- MgRuAl (No. 47): PBEsol DOS within ~0.2 eV of EF 0.547 states/eV per atom, average Fermi velocity 4.776 10⁵ m/s, spin polarization ratio near the Fermi energy -4.17 %, shear modulus (VRH average) 51.53 GPa, Young's modulus (Voigt–Reuss–Hill average) 132.7 GPa, maximum site-projected spin moment 0.183 Bohr magnetons
- K2HfCl2I4 (No. 12): RS-DDH calculated band-gap energy 4.04 eV
- Ag3Al5 (No. 25): r2SCAN average volume per atom 16.4 Å3/atom
- c-BN, under +0.75% shear between [110] and [001]: HSE06 average nearest-neighbour interatomic distance 1.552 Å, shortest bond length from N to its first coordination sphere 1.552 Å, maximum first-shell N–neighbour separation r_max 1.562 Å
- LaScCu2O2Te2 (P4mm): r2SCAN average volume per atom 18.7 Å3/atom
- CrAs2 (C2/m), +1.5% uniaxial strain along [001]: PET-OMat-S (machine-learned potential) average volume per atom 15.5 Å3/atom
- Zn5S4Te (No. 119): r2SCAN lattice parameter a 3.929 Å, cell length c 27.48 Å, ρ 4.563 g/cm3, average nearest-neighbour interatomic distance 2.377 Å
- Mg2CdHgTe4 (No. 156), -1% isotropic strain within the (0001) plane: r2SCAN calculated band-gap energy 0.99 eV
- SrCaNI (No. 164), -1% isotropic strain within the (0001) plane: MACE-MPA-0+D3(BJ) (machine-learned potential) strain energy per atom 1.942 meV/atom, average in-plane stress (σxx + σyy)/2 (tensile > 0) -1.310 GPa
- AlCu3 (No. 166): EAM (force field) average volume per atom 13.3 Å3/atom
- TiMoP2 (No. 164): HSE06 average volume per atom 14.4 Å3/atom
- Zr3In2Ga (No. 123): PBEsol (remark: without LO-TO splitting) maximum zone-center phonon frequency (no LO-TO splitting) 217 1/cm
- Sc2GeS (No. 166): PBEsol enthalpy of formation -1.43 eV per atom
- TaMn4Pt (F-43m): PET-OMat-S (machine-learned potential) (remark: without LO-TO splitting) maximum zone-center phonon frequency (no LO-TO splitting) 286 1/cm
- CdZn3TeSSe2 (No. 38): r²SCAN+rVV10+SOC calculated band-gap energy 0.37 eV
- Cd2HgZnTeSe2S (No. 6): HSE06 ρ 5.995 g/cm3, average nearest-neighbour interatomic distance 2.560 Å, lattice parameter a 6.070 Å, cell parameter along the b axis 4.265 Å, cell length c 8.649 Å, lattice parameter β (conventional cell) 90.19 °
- Hf2CS MAX phase (P63/mmc): SevenNet-0 (machine-learned potential) enthalpy of formation -1.39 eV per atom
- InGa4As2Sb3 (No. 160), +0.75% strain applied along the [0001] axis: PBEsol (remark: without LO-TO splitting) maximum zone-center phonon frequency (no LO-TO splitting) 247 1/cm
- FeAu2Sb (No. 139): r2SCAN (remark: not the ground state) DOS within ~0.2 eV of EF 0.557 states/eV per atom, average Fermi velocity 5.783 10⁵ m/s, spin polarization ratio near the Fermi energy -41.61 %, maximum site-projected spin moment 3.177 Bohr magnetons
- MoN (No. 194), under biaxial strain of +2.4% in the (11-20) plane, other dimensions fixed: SevenNet-0 (machine-learned potential) strain energy per atom 29.30 meV/atom, average in-plane stress (σxx + σyy)/2 (tensile > 0) 18.29 GPa
- Ti2SnN (R-3m): rSCAN DOS within ~0.2 eV of EF 0.690 states/eV per atom, average Fermi velocity 3.967 10⁵ m/s
- Rb3KCu4O4 (No. 44): HSE06 enthalpy of formation -0.98 eV per atom
- RbKBr2F2 (No. 63), -1.5% isotropic strain within the (100) plane: PBEsol+D3(BJ) strain energy per atom 2.723 meV/atom, average in-plane stress (σxx + σyy)/2 (tensile > 0) -1.288 GPa
- ferroelectric LiTaO3 (R3c), -0.8% biaxial strain in the (10-10) plane: PET-MAD-S 1.6 (machine-learned potential) strain energy per atom 1.285 meV/atom, average in-plane stress (σxx + σyy)/2 (tensile > 0) -2.436 GPa
- PdMgF6 (No. 148): evGW0@r²SCAN calculated Eg (direct) 6.290 eV
- Ge3O4 (No. 55): AM05 calculated band-gap energy 1.62 eV
- Zr2TiSe6 (C2/m): rVV10 lattice parameter a 13.90 Å, cell parameter along the b axis 3.751 Å, cell length c 8.933 Å, ρ 5.213 g/cm3, average nearest-neighbour interatomic distance 2.652 Å, lattice parameter β (conventional cell) 105.6 °
- CsRbInBr5 (Pmmm): PBEsol (remark: doubtful) harmonic mean of the directional hole effective masses 1.083 m0
- In3Se2S2 (No. 12), under biaxial strain of -4.5% in the (001) plane, other dimensions fixed: PET-OMat-S (machine-learned potential) strain energy per atom 35.25 meV/atom, average in-plane stress (σxx + σyy)/2 (tensile > 0) -5.780 GPa
- Ag2InGaSeTe3 (P1): r2SCAN harmonic mean of the directional hole effective masses 0.182 m0, highest zone-center phonon frequency of the computed cell 218.1 1/cm, E_mix (ref. Ag2In2SeTe3 and Ag2Ga2SeTe3, both C2) 1.275 meV/atom
- 2-MnP4 (No. 2), +1% isotropic strain within the (010) plane: r2SCAN strain energy per atom 3.464 meV/atom, average in-plane stress (σxx + σyy)/2 (tensile > 0) 3.740 GPa
- Y2Au2Al (No. 65): r2SCAN DOS within ~0.2 eV of EF 0.541 states/eV per atom